Crystal; Symmetry; Case; Theory; Remark; ΔE_sub [eV]
Ga4N3As; Pm; silicon dopant on an arsenic site, 1 in 4; r2SCAN; -; 0.91
BaScCuSe3; Cmcm; bromine dopant on a selenium site (4-fold site), 1 in 18; SOGGA11; -; 1.17
cubic antiperovskite Ca3GeO; Pm-3m; chlorine dopant on an oxygen site, 1 in 8; SevenNet-l3i5+D3(BJ) (machine-learned potential); -; 4.04
Zn4S2SeTe; Pm; As substituting for S (site 1 of 2), under -2.4% of biaxial strain in the (001) plane ({10-10} on the underlying hexagonal axes), 1 in 8; LDA; doubtful: it includes the strain energy of another functional's geometry; 2.12
ordered CdGeP1.5As0.5; C2; silicon dopant on an arsenic site, 1 in 4; r2SCAN; doubtful; 1.48
TiAu2; I4/mmm; silver dopant on a gold site, 1 in 18; r2SCAN; -; 0.66
NbMo4; I4/m; zirconium dopant on a niobium site, 1 in 5; r2SCAN; -; 0.31
powellite (calcium molybdate); -; palladium dopant on a calcium site, 1 in 4; BLYP; doubtful: it includes the strain energy of another functional's geometry; 8.40